Simulation summary

* ordered W0.5Mo0.5Te2 (No. 12), two-dimensional (2D) nanosheet, layer number N = 1: LDA ionization potential 4.9 eV
* Mg3PSb (No. 67): PBE+D3(BJ) formation energy -0.3 eV per atom